{"compound": "Sr-substituted polar orthorhombic HfO2 with Sr on 3.12% of cation sites and 1.56% of the O sites vacant to compensate it", "system": "(111) film, -1% biaxial strain, one Hf31SrO63 SQS", "method": "r2SCAN+rVV10", "mean Bader charge of Sr [e]": 1.59, "mean Bader charge of Hf [e]": 2.72, "mean Bader charge of O [e]": -1.36}
{"compound": "Sr-substituted polar orthorhombic HfO2 with Sr on 6.25% of cation sites and 3.12% of the O sites vacant to compensate it", "system": "(111) film, -2% biaxial strain, one Hf30Sr2O62 SQS", "method": "r2SCAN+rVV10", "mean Bader charge of Sr [e]": 1.59, "mean Bader charge of Hf [e]": 2.71, "mean Bader charge of O [e]": -1.36}
{"compound": "ZrO2 (tetragonal, P42/nmc) with [Sr] = 6.25% of cation sites, compensating [V_O] = 3.12% of O sites and the dopants filling consecutive cation planes normal to the FE-phase b axis one by one", "system": "σ = 0, Zr30Sr2O62 supercell", "method": "r2SCAN+rVV10", "mean Bader charge of Sr [e]": 1.60, "mean Bader charge of Zr [e]": 2.69, "mean Bader charge of O [e]": -1.35}
{"compound": "charge-compensated Sr-doped tetragonal ZrO2 (P42/nmc) with Sr on 3.12% of cation sites and vacancies on 1.56% of O sites", "system": "film constrained in plane to the (111) net of the polar phase, biaxially strained by +1%, own lowest-energy orientation, alloy modeled by one Zr31SrO63 SQS", "method": "r2SCAN+rVV10", "mean Bader charge of Sr [e]": 1.60, "mean Bader charge of Zr [e]": 2.69, "mean Bader charge of O [e]": -1.35}